Computed values

According to r²SCAN, ordered Sn-for-Ge substitution (1 per 2 Ge sites) in Ge in Fd-3m, no. 227 (cell formula GeSn, SG F-43m, charge 0) (remark: good to about 1 Å³) has a ΔV per Sn atom vs. the undoped host of 11.8 Å^3.